Calculated properties

## trigonal NbW3Se5Te3 (P3m1, #156)
HSE06 hybrid DFT results
near-Fermi-level density of states (DOS, window half-width ≈ 0.4 eV): 0.208 states/eV per atom

## orthorhombic Mo2RhNi (Pmmm, #47), point defect Ni_Mo (q = 0), 32-atom cell
HSE06 hybrid DFT results
near-Fermi-level density of states (DOS, window half-width ≈ 0.4 eV): 0.596 states/eV per atom

## Ba5V5O14 (P-3m1), Cr substituting for V (site 2 of 3), 1 in 5
r2SCAN meta-GGA results
near-Fermi-level density of states (DOS, window half-width ≈ 0.4 eV): 0.302 states/eV per atom
DOS spin polarization near E_F: 93.87 %
total magnetic moment per cell: 8 μ_B
largest on-site spin moment: 2.495 μ_B

## tetragonal La8IrPt5 (I-4, #82)
MS-B86bl results
near-Fermi-level density of states (DOS, window half-width ≈ 0.4 eV): 0.861 states/eV per atom

## tetragonal ordered Mg0.5Zn0.5La (P4/mmm, #123), point defect Zr_La, 1 in 16
DFT (PBEsol) results
near-Fermi-level density of states (DOS, window half-width ≈ 0.4 eV): 0.928 states/eV per atom

## tetragonal NdRhSi3 (I4mm, #107), point defect Ge_Si (4-fold site), 16.7% Ge
TASK results
remark: doubtful: the cells may be in different spin or electronic states, so their differences needn't come from the stated change
near-Fermi-level density of states (DOS, window half-width ≈ 0.4 eV): 0.736 states/eV per atom
DOS spin polarization near E_F: 64.31 %
total magnetic moment per cell: 6.832 μ_B
largest on-site spin moment: 3.172 μ_B

## orthorhombic SrAl2Ge2 (Fmmm, #69)
SOGGA11 results
near-Fermi-level density of states (DOS, window half-width ≈ 0.4 eV): 0.218 states/eV per atom

## trigonal Sr3ScTa2O9 (P-3m1, #164), point defect Sc_Sr (q = 0) (site 1 of 2), 30-atom cell
r2SCAN meta-GGA results
near-Fermi-level density of states (DOS, window half-width ≈ 0.4 eV): 0.328 states/eV per atom

## tetragonal LaNiGe3 (I4mm, #107)
TM results
near-Fermi-level density of states (DOS, window half-width ≈ 0.4 eV): 0.278 states/eV per atom

## 2H-NbSe2, point defect Ca_Nb, 1 in 8
HSE06+D3(BJ) results
remark: doubtful: the cells may differ in a second way, such as a distortion that only some of them made, so their differences needn't come from the stated change
near-Fermi-level density of states (DOS, window half-width ≈ 0.4 eV): 0.431 states/eV per atom

## La2Pd6BSn (C2/m), neutral Kr interstitial, 30-atom cell
HISS results
near-Fermi-level density of states (DOS, window half-width ≈ 0.4 eV): 0.344 states/eV per atom

## tetragonal SrPtCuGa2 (P4/nmm, #129), point defect Zn_Ga (5-fold site), 6.25% Zn
r2SCAN meta-GGA results
near-Fermi-level density of states (DOS, window half-width ≈ 0.4 eV): 0.434 states/eV per atom

## hexagonal MnCo6P4 (P-6m2, #187)
HSE12s results
near-Fermi-level density of states (DOS, window half-width ≈ 0.4 eV): 0.339 states/eV per atom
DOS spin polarization near E_F: 7.80 %
largest on-site spin moment: 4.345 μ_B

## tetragonal Ti10PtSb5 (I422, #97), point defect Ti_Sb (q = 0) (next to 2 Pt and 8 Ti), 32-atom cell
r2SCAN+SOC results
near-Fermi-level density of states (DOS, window half-width ≈ 0.4 eV): 0.873 states/eV per atom

## Ca2RhPt3 (R-3m), Ir substituting for Pt, 1 in 12
DFT (PBEsol) results
near-Fermi-level density of states (DOS, window half-width ≈ 0.4 eV): 0.488 states/eV per atom

## trigonal Ag4Cu5 (P3m1, #156), point defect Mg_Ag (site 2 of 4), 3.57% Mg
DFT (PBEsol) results
near-Fermi-level density of states (DOS, window half-width ≈ 0.4 eV): 0.298 states/eV per atom

## tetragonal Ti2Mn2Rh2GaAl (P-4m2, #115), point defect V_Ti (q = 0) (site 1 of 2), 32-atom cell
r2SCAN+rVV10 results
remark: doubtful: the cells may be in different spin or electronic states, so their differences needn't come from the stated change
near-Fermi-level density of states (DOS, window half-width ≈ 0.4 eV): 0.579 states/eV per atom
DOS spin polarization near E_F: -1.29 %
total magnetic moment per cell: 19.4 μ_B
largest on-site spin moment: 3.839 μ_B

## trigonal Sc3AgIn2 (P-3m1, #164), point defect Zn_Ag, 1 in 6
r2SCAN+SOC results
near-Fermi-level density of states (DOS, window half-width ≈ 0.4 eV): 0.728 states/eV per atom

## tetragonal BaZnIn3 (I4mm, #107), point defect B_i (q = 0), 25-atom cell
r2SCAN+SOC results
near-Fermi-level density of states (DOS, window half-width ≈ 0.4 eV): 0.311 states/eV per atom

## C15 LuRh2, point defect N_i (q = 0), 24-atom cell
DFT (PBEsol) results
near-Fermi-level density of states (DOS, window half-width ≈ 0.4 eV): 0.731 states/eV per atom

## HfMoSn2Se8 (C2/m)
DFT-LDA results
remark: not the ground state
near-Fermi-level density of states (DOS, window half-width ≈ 0.4 eV): 0.521 states/eV per atom
DOS spin polarization near E_F: 2.23 %
largest on-site spin moment: 0.158 μ_B

## Cu3Au-type PtNi3, point defect Si_Ni, 1 in 24
DFT (PBEsol) results
near-Fermi-level density of states (DOS, window half-width ≈ 0.4 eV): 1.481 states/eV per atom
DOS spin polarization near E_F: -44.96 %
largest on-site spin moment: 0.661 μ_B

## orthorhombic ZrTa3C4 (Pmmm, #47), point defect Ti_Zr, 1 in 4
HSE06 hybrid DFT results
near-Fermi-level density of states (DOS, window half-width ≈ 0.4 eV): 0.283 states/eV per atom

## HfTi7C2N2 (Pmm2)
TASK results
near-Fermi-level density of states (DOS, window half-width ≈ 0.4 eV): 0.479 states/eV per atom